Calculated properties

With DFT-r2SCAN, we obtain for the (012) facet of Sr₂CaPd₃O₆ (space group Fmmm, No. 69) (remark: may be polar) a γ_surf of 1.03 J/m2.